hybrid DFT (HSE06) gives tetragonal Sc4SiSe3 (space group I4/mmm, #139) (uniaxial [100] strain of +1%) an atomic volume of 20 Å³ per atom.
DFT (PBEsol) predicts that trigonal SnSiGe2 (space group P3m1, #156) (P = 1.5 GPa) has an atomic volume of 24 Å³ per atom.
r²SCAN+SOC gives cubic SnAu7 (space group Fm-3m, #225) an atomic volume of 18 Å³ per atom.
DFT (PBEsol) predicts that monoclinic SnLi2Na2O4 (space group C2/m, #12) has an atomic volume of 12 Å³ per atom.